Computed values

## Si(111), with one OH on each top Si atom, etch step (*Si)3Si(OH) + HF(g) + HF(g) → (*Si)2SiF(OH) + *SiH + HF(g) (HF breaking the Si-Si back bond, with a second HF as the proton's relay), 1.15 nm² cell
r²SCAN+rVV10 results
remark: its k-points omit Γ, so the gap may be too wide
calculated electronic band gap of the thin slab prior to the step, with surface states included: 1.30 eV
calculated thin-slab band gap including surface states after the reaction step and removal of any gaseous product: 1.38 eV

## (101) surface of α-cristobalite SiO2 with 4.9 Q³ silanols per nm², reaction Y-O-H* + SiH3(NiPr2) → Y-O-SiH3* + HNiPr2 (next cycle's ligand exchange; following O-H* + YCp3 → O-Y(C5H5)2* + CpH and then O-Y(C5H5)2* + H2O → O-Y(C5H5)(OH)* + CpH and then O-Y(C5H5)(OH)* + H2O → O-Y(OH)2* + CpH; the grafted Y is bonded to three O and one OH of the surface), in-plane supercell area of 1.63 nm²
HSE06-D3(BJ)//r²SCAN+rVV10 results
remark: a surface group had already gained or lost an atom, unlike in the equation; the reference surface relaxed to a lower form; the starting fragment isn't quite the equation's
calculated thin-slab band gap with surface states for the starting surface: 6.53 eV
slab HOMO energy vs. vacuum before reaction: -7.69 eV
lowest unoccupied energy level of the starting slab with respect to vacuum: -1.17 eV
calculated electronic gap of the thin slab model with its surface states in the TS structure: 5.02 eV
calculated thin-slab band gap including surface states after the reaction and removal of any gaseous product: 6.38 eV
post-reaction HOMO level of the slab relative to E_vac (any gaseous by-product removed): -7.89 eV

## hydroxylated bixbyite In2O3 (111) surface at a bridging-OH density of 3.4 nm⁻², etch step *In + *OH + HF(g) + HF(g) → *In-F + HF(g) + H2O(g) (HF turning OH into H2O, with a second HF as the proton's relay), simulation cell of 1.78 nm²
HSE06-D3(BJ)//r²SCAN+rVV10 results
calculated electronic band gap of the thin slab prior to the step, with surface states included: 2.70 eV
slab HOMO energy vs. vacuum before the reaction step: -6.47 eV
pre-reaction lowest unoccupied energy level of the slab with respect to vacuum: -3.77 eV
calculated thin-slab band gap including surface states after the reaction step and removal of any gaseous product: 2.70 eV
E_HOMO of the reacted slab (E_vac = 0, any gas product removed): -6.70 eV
lowest unoccupied eigenvalue of the reacted slab, referenced to the vacuum level, with no gas-phase products present: -4.00 eV

## Si0.5Ge0.5(100), with OH on each dimer's Si and H on its Ge, on alternate sides of the row, etch step (*Ge)2(*GeH)Si(OH) + H2O(g) → (*Ge)(*GeH)Si(OH)2 + *GeH (H2O breaking the Si-Ge back bond), at the Si that starts bonded to O at 1.66, Ge at 2.38, Ge at 2.39 and Ge at 2.46 Å, whose 2.39 Å bond breaks, 1.22 nm² cell
r²SCAN+rVV10 results
remark: its k-points omit Γ, so the gap may be too wide; one random arrangement of the alloy
calculated electronic band gap of the thin slab prior to the step, with surface states included: 1.49 eV
calculated thin-slab bandgap (transition state, surface states included): 1.26 eV
calculated E_gap (thin slab, incl. surface states, products adsorbed): 1.59 eV

## pristine InAs(110), etch step *In + *AsH2 + HBr(g) → *In-Br + AsH3(g) (HBr turning AsH2 into AsH3; once the site has reacted with 2 HBr), simulation cell of 1.57 nm²
HSE06-D3(BJ)//r²SCAN+rVV10 results
remark: its k-points omit Γ, so the gap may be too wide
calculated electronic band gap of the thin slab prior to the step, with surface states included: 2.03 eV
slab HOMO energy vs. vacuum before the reaction step: -6.08 eV
pre-reaction lowest unoccupied energy level of the slab with respect to vacuum: -4.05 eV
calculated thin-slab band gap including surface states after the reaction step and removal of any gaseous product: 1.92 eV
E_HOMO of the reacted slab (E_vac = 0, any gas product removed): -6.05 eV
lowest unoccupied eigenvalue of the reacted slab, referenced to the vacuum level, with no gas-phase products present: -4.13 eV

## bare GeO2 rutile (110), etch step PF3(g) → F (on 1 Ge) + PF2 (on 1 O) (PF3 breaking its P-F bond), simulation cell of 1.07 nm²
HSE06-D3(BJ)//r²SCAN+rVV10 results
remark: sensitive to the slab's thickness
calculated electronic band gap of the thin slab prior to the step, with surface states included: 3.49 eV
slab HOMO energy vs. vacuum before the reaction step: -9.17 eV
pre-reaction lowest unoccupied energy level of the slab with respect to vacuum: -5.68 eV
calculated thin-slab bandgap (transition state, surface states included): 3.52 eV
calculated E_gap (thin slab, incl. surface states, products adsorbed): 3.30 eV

## β-Si3N4(0001) with surface group densities of 6.0 nm⁻² for NH2 and 6.0 nm⁻² for NH, etch step (*N)ZrF3 + HCl(g) → *NH + ZrClF3(g) (HCl breaking the last Zr-N back bond; once the site has reacted with 2 HF; Zr in place of the reacting Si atom; the site also has a dative bond to *NH2), simulation cell of 1.50 nm²
HSE06-D3(BJ)//r²SCAN+rVV10 results
calculated electronic band gap of the thin slab prior to the step, with surface states included: 4.68 eV
slab HOMO energy vs. vacuum before the reaction step: -5.69 eV
pre-reaction lowest unoccupied energy level of the slab with respect to vacuum: -1.01 eV
calculated thin-slab band gap including surface states after the reaction step and removal of any gaseous product: 4.17 eV
E_HOMO of the reacted slab (E_vac = 0, any gas product removed): -4.90 eV
lowest unoccupied eigenvalue of the reacted slab, referenced to the vacuum level, with no gas-phase products present: -0.73 eV

## clean (110) InP, reaction Te(C2H5)2(g) → TeC2H5* + C2H5* (dissociative adsorption; TeC2H5 goes to the In atom and C2H5 to the P atom) at two bonded surface atoms (bare In and bare P), in-plane supercell area of 1.47 nm²
r²SCAN+rVV10 results
remark: its k-points omit Γ, so the gap may be too wide
calculated thin-slab band gap with surface states for the starting surface: 1.96 eV
calculated electronic gap of the thin slab model with its surface states in the TS structure: 1.61 eV
calculated energy gap of the thin slab including surface states with the products bound to the surface: 1.55 eV

## bare α-Al2O3(1-102), etch step *Al + *OH + HCl(g) → *Al-Cl + H2O(g) (HCl turning OH into H2O; once the site has reacted with 1 HCl), 1.22 nm² cell
HSE06-D3(BJ)//r²SCAN+rVV10 results
calculated electronic band gap of the thin slab prior to the step, with surface states included: 5.71 eV
slab HOMO energy vs. vacuum before the reaction step: -7.78 eV
pre-reaction lowest unoccupied energy level of the slab with respect to vacuum: -2.07 eV
calculated thin-slab band gap including surface states after the reaction step and removal of any gaseous product: 5.14 eV
E_HOMO of the reacted slab (E_vac = 0, any gas product removed): -7.58 eV
lowest unoccupied eigenvalue of the reacted slab, referenced to the vacuum level, with no gas-phase products present: -2.45 eV

## hydroxylated m-ZrO2(-111) (4.5 bridging OH nm⁻²), reaction O-H* + (O)2Zr(NEtMe)2* → (O)3Zr(NEtMe)* + HNEtMe (later ligand exchange; following O-H* + Zr(NEtMe)4 → O-Zr(NEtMe)3* + HNEtMe and then O-H* + O-Zr(NEtMe)3* → (O)2Zr(NEtMe)2* + HNEtMe; the grafted Zr is bonded to four O of the surface), in-plane supercell area of 1.33 nm²
r²SCAN+rVV10 results
remark: may be largely strain
calculated thin-slab band gap including surface states after the reaction and removal of any gaseous product: 3.17 eV